formula & symmetry & method & enthalpy of formation [eV atom⁻¹] & lab value \\
\hline
Sc7Ge2Te2 & C2/m & r2SCAN & -0.9 & - \\
TaTe6Zr2 & No. 12 & r2SCAN & -0.8 & - \\
Lu2NiO6Rh & No. 14 & r2SCAN+U & -2.5 & - \\
CaF6Ni2 & No. 162 & r2SCAN+U & -2.9 & - \\
dinickel germanide & No. 62 & r2SCAN & -0.3 & formation enthalpy = -110.1 kJ/mol \\
Mo2Nb3 & No. 139 & r2SCAN & -0.1 & - \\
GaNbO6Sr2 & No. 87 & r2SCAN & -3.0 & - \\
AuPb4Rb3 & No. 59 & r2SCAN & -0.4 & - \\
sodium hexafluorophosphate & No. 225 & r2SCAN & -3.0 & - \\
TaCo2Pd & R-3m & r2SCAN & -0.2 & - \\
BaTl2Y & No. 123 & r2SCAN & -0.5 & - \\
CaI4 & No. 2 & r2SCAN+rVV10 & -1.1 & - \\
AlAs3Sr3 & No. 64 & HSE06 & -1.2 & - \\
Fe2GeO5 & No. 2 & r2SCAN+U & -1.8 & - \\
SrBiFeTiO6 & R3 & r2SCAN+U & -2.5 & - \\
chalcopyrite AgAlSe2 & I-42d & r2SCAN & -0.7 & - \\